First-principles data

Cs4RuO4 [I4/m], (100) surface, 8.5 Å film by HSE (remark: not the ground state) => calculated electronic band gap 1.50 eV
RhCu3Al6 [P3m1], (11-20) surface, 6.2 Å film by r2SCAN+D3(BJ) (remark: doubtful) => average DOS within approximately ±0.2 eV of the Fermi level 0.304 states/eV per atom
Ag2AlF5, (010) film, ~14 Å thick, indexed on the ordered crystal's axes, outermost F replaced by Br by HSE => E_vac − E_CBM 5.46 eV
Mg2AgAlSe4 [I-42m], (100) surface, 8.9 Å film by HSEsol => ionisation energy 6.51 eV
cubic Cs2NaTiBr6(1 1 0) slab [Fm-3m, cubic], d_slab = 7.7 Å by HSE (remark: doubtful) => E_vac − E_CBM 3.37 eV
LaZrNi4Ga2 [P-6m2] by HSE => enthalpy of formation -0.54 eV atom⁻¹
TiFe2Al [Fm-3m], (110) surface, 6.1 Å film by GGA-PBEsol => mean NN distance 2.435 angstrom, geometric slab thickness excluding atomic radii 4.320 angstrom, shortest interatomic distance d_min 2.391 angstrom
hexagonal BaPd3Ga2 [P6/mmm, hexagonal], silicon at the gallium position, substitution level 1/12 by r²SCAN => substitution energy 0.25 eV